Simulation summary

We ran BEEF-vdW on SnWS₂Te₂ (space group Cm) and found that its density of states within about 0.4 eV of the Fermi level is 0.423 states/eV per atom.